Computed values

compound	space group	system	theory	remark	result
amorphous Ga-Zn mixed oxide with a molar Ga-to-Zn ratio of 5:1	-	Zn atom (neighbours O at 1.90, 1.91 and 1.94 Å; nearest metal Ga at 3.04 Å; 4.52 Å from the defect) at an O vacancy with one H 2.9 Å away (charge 0; as H on metal; the missing O was bonded to 3 Ga; the metals nearest to the vacant site are Ga at 1.7 Å, Ga at 1.8 Å, Ga at 2.2 Å, Ga at 3.4 Å and Ga at 3.4 Å)	r2SCAN	not checked against measurements; a learned potential made the glass; the isotropic part lacks core polarization; this form is never the stable one in HSE06	isotropic ⁶⁷Zn hyperfine coupling 14.8 MHz; principal ⁶⁷Zn hyperfine value (smallest in size) 13.5 MHz; principal ⁶⁷Zn hyperfine value (middle in size) 14.7 MHz; principal ⁶⁷Zn hyperfine value (largest in size) 16.2 MHz
bixbyite Y₂O₃(111) hydroxylated to 3.1 bridging OH groups per nm²	-	band of the antisymmetric deformation of CH3 bonded to Si (6 modes per cell) at the reacting site after the step O-H* + SiMe3(NMe2) → O-SiMe3* + HNMe2, cell covering 1.9 square nanometres	r2SCAN+rVV10	such values missed their lab check in r2SCAN+rVV10; the product may have lower forms	harmonic wavenumber of the band's lowest mode 1438 cm-1; harmonic wavenumber of the band's highest mode 1484 cm-1
Zn-doped rutile TiO₂ with 1 Zn replacing Ti and 2 interstitial H per 16 formula units	-	most stable configuration found, cell and ions fully relaxed, P1̄ symmetry	HSE06 on r2SCAN+rVV10 geometries	not checked against measurements; the rutile cell can't hold a distortion that may lower it	theoretical band gap 3.61 eV
a free-standing (-111) film of 6 cation layers cut from monoclinic (P21/c) ZrO2	-	with 2 H2O taken up on each face, doped with 1 Al for Zr and 1 interstitial H per 44 Å² cell, dopants in the second cation layer	r2SCAN+rVV10	not checked against measurements; sensitive to the arrangement of H; the k-mesh can miss a band edge	ionisation energy (face near the dopants) 6.52 eV; ionisation energy (far face) 6.64 eV; electron affinity (face near the dopants) 2.31 eV; electron affinity (far face) 2.43 eV; theoretical band gap (counting any surface states) 4.21 eV
a-HfO₂ (6.7 OH/nm²)	-	Cl atom (in Cl3Zr; bonded to Zr; one of 2 alike) of the adsorbed product of the step O-H* + ZrCl4 → O-ZrCl3* + HCl, θ = 0.84 nm⁻²	HSE06 ΔSCF on r2SCAN+rVV10 geometries	its lab check passed, but had no case like this; one small patch, and a learned potential made the glass; the product may have lower forms	core-level Cl 2p3/2 binding energy (from the vacuum level of the adsorbate-free surface, calibrated to one measured line) 203.09 eV
TiB₂	P6/mmm	Ga_Ti center, element-rich limits at μi = μi(pure element) or where a vacancy formation energy reaches zero, other compounds neglected	RPBE on r2SCAN geometries	not checked against measurements; may not be converged with the cell's size	solution energy (Ti-rich, Ga from bulk Ga) 5.33 eV; solution energy (B-rich, Ga from bulk Ga) 2.23 eV
amorphous Zr2Al2O7	-	reaction Zr-O + HCl → Zr-Cl + H-O of one molecule with one Zr-O bond, at one 2.06 Å bond picked for a low transition state, with the attacked Zr bonded to 7 O, and the leaving O to 1 Al and 2 Zr at angles of 101° and 137° to the bond	r2SCAN+rVV10	a learned potential made the glass	theoretical gap of the cell at Γ (before the molecule comes) 3.92 eV
the gas-phase protolysis GeCl3OH + H2O → GeCl2(OH)2 + HCl	-	-	transition-state theory with Eckart tunneling on r2SCAN-D4//ωB97X-D3(BJ)	the same calculation in ωB97M-V missed its lab check on rates	log10 of the rate constant in cm³ molecule⁻¹ s⁻¹ (100 °C, high-pressure limit) -22.5; log10 of the rate constant in cm³ molecule⁻¹ s⁻¹ (200 °C, high-pressure limit) -20.8; log10 of the rate constant in cm³ molecule⁻¹ s⁻¹ (300 °C, high-pressure limit) -19.6; log10 of the rate constant in cm³ molecule⁻¹ s⁻¹ (400 °C, high-pressure limit) -18.8
free-standing Hf₀.₅Zr₀.₅O₂ slab (parent phase: monoclinic P21/c, orientation: (1̄11), cation layers: 6)	-	Hf/Zr alternating plane by plane, clean surfaces, 1 substitutional Be at Hf sites with 1 O vacancy in a 44 Å² lateral cell, dopants in the second cation layer from the surface	one-shot HSE06 on r2SCAN+rVV10 orbitals and geometries	not checked against measurements; includes a move of the O vacancy to the surface	solution energy (taking up wurtzite BeO and giving off monoclinic HfO2) 2.498 eV per Be
interstitial O₂ in amorphous In-Ga-O (In:Ga = 3:1)	-	at a site beside a void where it rests at charge 0 as a triplet O₂ molecule, O–In bonds of 2.36 Å and 2.50 Å, Fermi level at the conduction band minimum, against O₂ gas	HSE06	a learned potential made the glass; not checked against measurements, and a related check on crystals missed; without dispersion; one site in one model; includes a lasting rearrangement of the glass	formation energy (charge -1) 0.36 eV; formation energy (charge -2) 0.08 eV
ordered Hf₀.₅Zr₀.₅O₂	Pc	F_O-Al_Zr pair, polar orthorhombic phase, Hf and Zr in alternate (001) planes, charge -1, spin 1/2, on the O site with 1 Hf and 2 Zr at a mean 2.11 Å, about C1 symmetry, nucleus: F with 1 Al at 1.93 Å, 1 Hf at 2.42 Å and 1 Zr at 2.47 Å, part of the defect, 2.47 Å from the atom with the most spin	PBEsol on HSE06 geometries	in a test radical the isotropic part was over 25% off the all-electron value	isotropic ¹⁹F hyperfine coupling a 141 MHz; axial ¹⁹F hyperfine coupling b (A∥ = a + 2b) 18.7 MHz
bare amorphous Al2O3	-	surface O atom (bonded to 3 Al; 3.2 Å below the adsorbate-free surface's top heavy atom) beside reacted MeOH (split into CH3O (on Al) and H (on O)), coverage 0.90 per nm²	r2SCAN ΔSCF on r2SCAN+rVV10 geometries	one small patch, and a learned potential made the glass; other products may be lower	core-level O 1s binding energy (from the vacuum level of the adsorbate-free surface, calibrated to one measured line) 537.06 eV; core-level O 1s binding-energy shift (relative to the substrate's own line) 0.18 eV; initial-state part of the O 1s shift (relative to the substrate's own line) 0.43 eV; final-state (screening) part of the O 1s shift (relative to the substrate's own line) -0.25 eV
Cl-doped CdTe (F-43m, 2.3×10²⁰ cm⁻³, 1.56% of Te sites substituted)	-	regular array of uncharged dopant atoms, r2SCAN+rVV10-optimized cell of the undoped host, spin-orbit effects omitted	r2SCAN	not checked against measurements	shift of the valence band edge on doping (aligned at the host's cores) -0.026 eV; spectral weight kept by the valence band edge 96 %; share of the valence band edge on Cl 0.1 %; shift of the conduction band edge on doping (aligned at the host's cores) -0.084 eV; spectral weight kept by the conduction band edge 95 %; share of the conduction band edge on Cl 0.8 %
the reaction (CH3)2NNH2* → CH3N(CH2)NH2* + H* on Rh(111) precovered with 2.5 Me-amd per nm²	-	1.57 nm² cell, Me-amd: N,N'-dimethylacetamidinate	optB88-vdW//rev-vdW-DF2	the same calculation in rev-vdW-DF2 missed its lab check on clean surfaces' barriers	activation barrier from the adsorbed reactant 0.73 eV
OH-terminated α-cristobalite SiO₂(101) with 4.9 single Si-OH groups per nm²	-	band of the Si-O stretch of O bonded to Hf and Si (mixed with the Hf-O stretch of O bonded to Hf and Si; one mode per cell) at the reacting site after the step O-SiMe3* + HfCl4 → O-HfCl3* + SiMe3Cl (earlier: SiMe3(NMe2) binds at O-H and loses NMe2 as HNMe2), cell covering 1.6 square nanometres	rev-vdW-DF2	not checked against measurements; the product may have lower forms	infrared intensity (per cell, field normal to the surface) 370 km/mol
gaseous SiHF3	-	name: trifluorosilane	binary-encounter-Bethe (BEB) theory on G0W0 levels//ωB97X-D3(BJ)	not checked against measurements	electron energy at the peak of the ionization cross section 110 eV